Calculated properties

With r2SCAN+U, we obtain for Ag2ZnMnO4 [P2/m, no. 10] a rate of change of the band gap with pressure of 3.8 meV/GPa, a calculated volume deformation potential of the band gap aV of -0.53 eV, a calculated hydrostatic deformation potential of the lowest direct gap (dE/d ln V) of -0.58 eV, a d(log moment)/d(log volume) of 0.63 and a bulk modulus B of 140 GPa.

With r2SCAN+rVV10, we obtain for Ag2SiTeS4 [P1, no. 1] a rate of change of the band gap with pressure of -15.1 meV/GPa, a calculated volume deformation potential of the band gap aV of 0.56 eV and a bulk modulus B of 37.2 GPa.

With r2SCAN meta-GGA, we obtain for CeMg2H7 [P41212, no. 92] a rate of change of the band gap with pressure of -21.2 meV/GPa, a calculated volume deformation potential of the band gap aV of 1.46 eV, a calculated hydrostatic deformation potential of the lowest direct gap (dE/d ln V) of 1.08 eV, a d(log moment)/d(log volume) of 0.07 and a bulk modulus B of 68.8 GPa.

Calculations on CoPtF6 [P-31c, no. 163] with r2SCAN+U yield a rate of change of the band gap with pressure of 7.8 meV/GPa, a calculated volume deformation potential of the band gap aV of -0.47 eV, a calculated hydrostatic deformation potential of the lowest direct gap (dE/d ln V) of 0.06 eV, a d(log moment)/d(log volume) of -0.03 and a bulk modulus B of 59.8 GPa.